{"formula": "Si(110), with one F on each top Si atom", "case": "etch step (*Si)(*SiF)SiF2 + H2O(g) → (*Si)SiF2(OH) + *SiHF (H2O breaking the Si-Si chain bond; once the site has reacted with 1 F2), 1.25 nm² cell", "xc": "rev-vdW-DF2//r2SCAN+rVV10", "remark": "r2SCAN+rVV10 missed its lab check on barriers", "Ea (from the adsorbed state) [eV]": 1.54, "ΔE‡ measured from the separated reactants [eV]": 1.08, "backward activation energy Ea,b [eV]": 1.78}
{"formula": "otherwise H-covered Ge(001)-2×1", "case": "reaction Si3H8(g) → Si3H7* + H* (dissociative adsorption) at the two atoms of one dimer (bare Ge and bare Ge), 2.56 nm² cell", "xc": "rev-vdW-DF2//r2SCAN+rVV10", "remark": "r2SCAN+rVV10 missed its lab check on barriers", "Ea from the adsorbed state [eV]": 0.55, "apparent barrier referenced to separated reactants [eV]": -0.01, "ΔE‡_rev [eV]": 1.56, "energetic span of the reaction path (largest rise from any state to a later one) [eV]": 0.55}